Computed values

At the r²SCAN+rVV10 level, Mg-doped antipolar orthorhombic Pbca Hf₀.₅Zr₀.₅O₂ with 3.12% Mg on the cation sites and 1.56% charge-compensating O vacancies on the O sites (epitaxially strained to the (001) plane of the polar phase at -2% biaxial strain, in its own lowest-energy orientation, single Zr₁₆Hf₁₅MgO₆₃ SQS) shows an effective coordination number of magnesium of 5.8, an average bond length of Mg of 2.129 Å, an effective coordination number of hafnium of 6.7, an average bond length of Hf of 2.126 Å, an effective coordination number of zirconium of 6.7 and an average bond length of Zr of 2.147 Å.
According to r²SCAN+rVV10, polar orthorhombic HfO₂ (space group 29) with cation-site Mg at 3.12% and compensating O vacancies on 1.56% of the O sublattice ((111) film, εxx = εyy = 0%, single SQS cell (Hf₃₁MgO₆₃)) has an effective coordination number of magnesium of 5.6, an average bond length of Mg of 2.105 Å, an effective coordination number of hafnium of 6.7, an average bond length of Hf of 2.128 Å, an effective coordination number of oxygen of 3.4 and an average bond length of O of 2.127 Å.